Calculated properties

Calculations on a-InGaZnO4 at a low density of 5.24 g/cm³ (defect-free, melt-quenched sample 8) with LAK ΔSCF on r2SCAN geometries (remark: such values missed their lab check; a learned potential made the glass) yield a mean O 1s − In 3d core-level binding energy difference minus that of crystalline In2O3 of 0.05 eV, a change in the average O 1s − Ga 2p binding energy difference relative to crystalline β-Ga2O3 of -0.22 eV and a mean O 1s − Zn 2p core-level binding energy difference minus that of crystalline ZnO of -0.34 eV.